According to r2SCAN, CuRu5Si4 in P4/mmm, #123 has a real part ε1 of the complex permittivity for 633 nm light of -0.91 and an imaginary part of the dielectric function at 633 nm of 13.
At the r2SCAN+U level, Cr2MnSbO8 in Cmmm, #65 shows an energy width ΔE of the hyperbolic window of 0.00 eV and a mean ε2 over 800–2500 nm (interband only, no Drude term) of 3.1.